First-principles data

Crystal; Case; Theory; Remark; Result
perovskite SrHfO3 with 1 N for O and 1 F for O in 8 formula units; lowest arrangement found, stress-free, space group P1, pseudocubic axes a ≤ b ≤ c; DFT-PBEsol; the same calculation in r2SCAN+rVV10 missed its lab check; "soft-mode frequency along the a axis 125 1/cm; soft phonon frequency for polarization along b 205 1/cm; soft phonon frequency for polarization along c 135 1/cm; soft-mode dielectric strength normalised to the sum over all polar phonons (E ∥ a) 0.15; soft-mode share of the b-axis lattice permittivity 0.14; proportion of the ionic dielectric response along c arising from the soft phonon 0.09"
gaseous BCl2(NMe2); name: dichloro(dimethylamino)borane; ωB97M-V//ωB97X-D3(BJ); -; VIE 9.58 eV
gas-phase dissociation Hf(CH2tBu)Cl3⁺ (rearranged) → HfCl3 + CH2tBu⁺ (rearranged); -; ωB97M-V//ωB97X-D3(BJ); not checked against measurements; fragmentation energy at 0 K 0.87 eV
the bcc Mo(110) / about 7 Å of melt-quenched MoO2 / bcc W(110) junction; the lowest in energy of 3 small samples, listed from the bottom up, strained by up to 0.3%, close-packed rows parallel; DFT (r2SCAN); "this method missed its lab check; a learned potential made the glass; the film has reacted with the leads"; "unrelaxed work of separation at the weakest rigid cut 2.45 J/m2; relaxed work of separation at the weakest unrelaxed cut 1.20 J/m2; rigid work of separation between the lower Mo and the MoO2 6.36 J/m2; unrelaxed work of separation of the MoO2/upper W interface 9.38 J/m2"
substrate-free brookite-type TiO2 film ((001) orientation, 6 cation layers); indices referred to a 9.2 × 5.4 × 5.1 Å cell, in-plane lattice parameters optimized, as-cut areas used, clean surfaces; r2SCAN+rVV10; not checked against measurements; "effective co-ordination number of cation layer 1, counting inwards from each face and averaging the two 4.2; effective co-ordination number of cation layer 2, counting inwards from each face and averaging the two 5.0; effective co-ordination number of cation layer 3, counting inwards from each face and averaging the two 5.7"
reactant complex of the gas-phase abstraction Ru(cymene)(tmm) + OH → Ru(cyclo[C(CH(CH3)2)CHCHC(CH2)CHCH])(tmm) + H2O; "doublet; cymene: p-cymene, tmm: trimethylenemethane"; ωB97X-D3(BJ); -; "ΔS with respect to the free reactants at 298 K and 1 bar -125.4 J/(mol K); r_Ru–O (extra reactant–reactant bond) 1.93 angstrom; Mayer bond order of the additional Ru–O bond between the two reactants 0.87; Hirshfeld partial charge summed over the first reactant's atoms 0.28 e; summed atomic spin populations Σρ_spin of the reactant 1 fragment 0.91"
strontium-doped ZrO2 in the polar Pca2_1 phase, Sr on 3.12% of cation sites with compensating V_O on 1.56% of O sites; (001) film, +2% epitaxial strain, one Zr31SrO63 SQS supercell; r2SCAN+rVV10; not checked against measurements; "a lattice parameter 5.387 angstrom; b lattice parameter 5.167 angstrom; cell length c 5.047 angstrom"
(0001) surface of β-Si3N4 bearing 6.0 NH2 and 6.0 NH per square nanometer; "band of the rock of CH3 bonded to N (the 3rd highest in wavenumber of 4 such; one mode per cell) at the reacting site after the step N-H* + SiMe2(NMe2)2 → N-SiMe2(NMe2)* + HNMe2, lateral cell size 1.5 nm²"; r2SCAN+rVV10; "such values missed their lab check in r2SCAN+rVV10; the product may have lower forms"; "vibrational frequency in the harmonic approximation 1121 1/cm; harmonic wavenumber ν̃ of the deuterated analogue (D instead of H) 856 1/cm"